DFT results

Q: What does HSE06, of the electrons alone, at long wavelengths give for Ba3WO6 [P21/c]?
A: The birefringence is 0.022 and the refractive index is 1.989.

Q: What does r²SCAN+rVV10 give for Hg(SCN)2 [C2/m]?
A: The lowest optical vibration at Γ is 31 cm⁻¹ and the highest vibration at Γ, with the longitudinal shift is 2164 cm⁻¹.

Q: What does DFT-HSE06 give for NaPb2SbS4 [C2]?
A: The theoretical band gap is 0.73 eV.

Q: What does a calculation of masses (PBEsol's bands fitted to HSE06's, without spin-orbit coupling) give for orthorhombic MgSiN2 [Pna21] (carriers: electrons)?
A: The electron mass in HSE06, in the lightest direction is 0.36 mₑ, the electron mass in HSE06, in the heaviest direction is 0.38 mₑ, the density-of-states mass of the electrons in HSE06 is 0.36 mₑ, the assured density-of-states mass of the electrons in HSE06 is 0.36 mₑ, the complexity factor of the electrons in HSE06 is 1.0 and the assured complexity factor of the electrons in HSE06 is 1.0.

Q: What does DFT-PBEsol give for hexagonal HfOsAs [P-62m, hexagonal]?
A: The volume is 16.0 Å³ per atom.

Q: What does PBE0 give for monoclinic KBr₂Cl [P2/m, monoclinic]?
A: The theoretical least direct gap is 3.79 eV and the density is 2.57 g/cm³.

Task: estimate the DFT-r2SCAN result for indium orthovanadate-V.
Answer: density 5.79 g/cm³, energy above competing phases 57 meV/atom and cohesive energy 5.30 eV/atom
In experiments on InVO4 (phase not stated), the density is 4.61 g/cm³ (crystalline phase).

Task: estimate the DFT-r2SCAN result for tetragonal AuAlS₂ [I-42d, tetragonal].
Answer: volume 20.8 Å³ per atom

Q: What does r²SCAN+rVV10 give for orthorhombic TlZnCrO₄(OH) [Pnma, orthorhombic]?
A: The energy of formation is -1.58 eV per atom.

Task: estimate the DFT-PBEsol result for tetragonal LuAg₂ [I4/mmm, tetragonal].
Answer: rise of the phonon-limited resistivity with temperature at 300 K 0.35 % per K

Task: estimate the rev-vdW-DF2 result for SBr3Cl [Pc].
Answer: volume 30.4 Å³ per atom

Q: What does r²SCAN+rVV10 with independent particles and r²SCAN+rVV10's gap, at long wavelengths give for trigonal antimony sulphoiodide [P3m1, trigonal]?
A: The long-wave birefringence by independent particles is 0.373 and the long-wave refractive index by independent particles is 3.42.
As measured, SbSI (phase not stated) has a refractive index of 3.2 (single crystal, middle principal value, typical value).

Q: What does DFT-r2SCAN give for Ca3La2Zn4Te3 [P-3m1]?
A: The largest atomic moment is 0.14 μB, the magnetisation is 0.05 T, the size of the spin polarisation at Fermi level is 3 % and the lead of parallel spins over the best other order is 17 meV per magnetic atom.

Task: estimate the DFT-r2SCAN result for monoclinic KNaPO₃F [P2₁/m, monoclinic].
Answer: volume 15.2 Å³ per atom

Q: What does r²SCAN+rVV10 give for HgCdS2 [R-3m]?
A: The static permittivity is 9.7.

Task: estimate the DFT-r2SCAN result for tetragonal NaLi₅Sb₂ [P4/mmm, tetragonal] (remark: without LO-TO splitting).
Answer: top optical phonon 379 cm⁻¹